Q: What does DFT-r2SCAN give for monoclinic RuTiZrHfN4 (P2/m)?
A: The lattice constant a is 5.202 Å, the lattice constant b is 3.210 Å, the lattice constant c is 5.510 Å, the density is 9.157 g/cm³, the mean distance to the nearest neighbour is 2.195 Å and the β of the conventional cell is 110.7 °.

Task: estimate the DFT-HSE06 result for monoclinic SnNaF2Cl (P2_1/m).
Answer: calculated band gap 4.6 eV